DFT results

## Ga2S3 in Imm2, interstitial S
r2SCAN with HSE06 band edges results
remark: further charges may be stable
zero phonon line (hole capture at charge -2): 1.77 eV
relaxation energy (hole capture at charge -2): 0.89 eV
emission peak if radiative (hole capture at charge -2): 0.88 eV
emission width at 300 K (hole capture at charge -2): 0.51 eV

## sillimanite (Al2O5Si), (100)-oriented surface, top layer 2 O, then AlSi, from the bulk band edges
HSE06 results
electron affinity: 3.0 eV

## Cu2O8Sr5 (100) surface in I4/mmm, top layer Sr2O2, then Sr2O2, from the bulk band edges
r2SCAN results
ionization potential: 3.6 eV

## monoclinic HfO2 in P21/c, Ca on Hf's site next to Nb on Hf's site
r2SCAN results
remark: the host may rearrange around Ca_Hf–Nb_Hf(+1)
transition level above valence band (+1/-1): 0.15 eV

## BaGa2Si2Sr (10-10) surface in P-3m1, top layer Ga (out of GaSi), then Si (out of GaSi) and BaSr
r2SCAN results
work function: 3.8 eV

## Sc1.25Mn3.75Ge3 in P6_3/mcm, random solid solution
r2SCAN results
formation energy: -0.3 eV/atom

## Ga2Se4Te (110) surface in I4/m, top layer a half-occupied layer of Te, then Se
r2SCAN+rVV10 results
empty surface states below conduction bottom: 0.15 eV
tensile surface stress averaged over directions: 0.0 N/m

## cubic O3SrTi, vacancy on the Ti sublattice
r2SCAN with HSE06 band edges results
remark: The perfect crystal gains by a distortion that a defect or a carrier set off in another calculation, so it is probably unstable at 0 K, and these numbers are for the undistorted form
unpaired electrons (charge +2): 0.00
unpaired electrons (charge +1): 1
unpaired electrons (charge 0): 0.00
unpaired electrons (charge -4): 0.00

## C-type O3Sc2, substitutional N impurity at the O site next to a vacancy on the O sublattice
HSE06 results
remark: N_O–v_O(+6) may not be converged
metastable transition level above valence band (+6/+5): 1.06 eV
metastable transition level below conduction band (+6/+5): 4.64 eV

## GeO3Ti in R-3
r2SCAN+U+rVV10 results
layer thickness between outermost nuclei: 4.07 Å
layer strain when freed: 0.0 %
layer spacing in the crystal: 6.45 Å
shortest contact between layers: 3.73 Å

## BeHg2Te3 in Cmc2_1, substitutional Li impurity at the Hg site, in the growth regime where the defect forms most readily
r2SCAN+rVV10 with HSE06 band edges results
formation energy with Fermi level in mid gap: -0.10 eV

## 4H-CSi in P6_3mc, vacancy on the Si sublattice next to H in an interstitial position
r2SCAN results
remark: v_Si–H_i can rearrange into a lower defect
transition level above valence band (0/-1): 1.04 eV
transition level above valence band (-1/-2): 1.90 eV
transition level above valence band (-2/-3): 2.26 eV

## As2GdK3S8 (110) surface in C2/c, top layer K, then As
r2SCAN+rVV10 results
surface energy: 0.4 J/m2

## Dy2S2IBr in Pmm2
r2SCAN+rVV10 results
remark: 4f levels left out
exfoliation energy: 12.4 meV/Å²
exfoliation energy: 45 meV/atom
layer step in vacuum level: 0.01 eV
layer thickness between outermost nuclei: 6.43 Å
layer strain when freed: -0.3 %

## Sc2AuGa2 in P4/mbm, (110) surface, ending in half a plane of Au over Sc
r2SCAN results
work function: 4.0 eV

## CuAu-ordered AlAs2In, vacancy on the In sublattice
r2SCAN+rVV10 with HSE06 band edges results
unpaired electrons (charge -1): 2
unpaired electrons (charge -2): 1
unpaired electrons (charge -3): 0.00

## CuPdS3Sb in P2_12_12_1, vacancy on the Cu sublattice
r2SCAN with HSE06 band edges results
transition level above valence band (0/-1): 0.03 eV
transition level below conduction band (0/-1): 1.32 eV

## C10H18Cu2N4O10 (010) surface in P-1, top layer a half-occupied layer of H, then O, 2 H, a half-occupied layer of H and NO, from the bulk band edges
HSE06 results
electron affinity: 2.1 eV

## CdCu2S2Se2Sn in C2, substitutional Co impurity at the Sn site, in the growth regime where the defect forms most readily
r2SCAN with HSE06 band edges results
formation energy with Fermi level at valence band top (charge -1): 1.50 eV
formation energy with Fermi level at valence band top (charge -2): 2.47 eV

## YAl3C3 in P63/mmc, (10-11) surface, ending in half a plane of Y over AlC
r2SCAN results
work function: 3.5 eV

## GaPAs (As content 62.5%) in P6_3mc, random solid solution
r2SCAN results
volume: 22 Å³/atom

## HfTi2N2 in Immm, (011) surface, ending in Ti over N
r2SCAN results
outer atoms move out from slab middle (Ti): -0.11 Å

## Ca2CuP3Zn2 in P6_3/mmc, H in an interstitial position
r2SCAN with HSE06 band edges results
transition level above valence band (0/-1): 0.02 eV
transition level below conduction band (0/-1): 0.87 eV

## cristobalite-type BO4P, H in an interstitial position, in the growth regime where the defect forms most readily
r2SCAN with HSE06 band edges results
formation energy with Fermi level in mid gap: 2.41 eV